First-principles data

Q: What does r2SCAN+rVV10 give for Cu2MgSiSe2S2 [C2, No. 5]?
A: The shear modulus is 29 GPa and the Young's modulus is 76 GPa.